DFT results

When C₁₇H₁₃FO₂ (P-1) is calculated with r²SCAN+rVV10, the elastic modulus c24 is 6.4 GPa, the elastic modulus c25 is 3.5 GPa, the elastic modulus c26 is 5.0 GPa, the elastic modulus c34 is 3.1 GPa, the elastic modulus c35 is 1.0 GPa and the elastic modulus c36 is -0.6 GPa.
When TaLi₃O₄ (P2/c) is calculated with r²SCAN, the elastic modulus c46 is -29.3 GPa.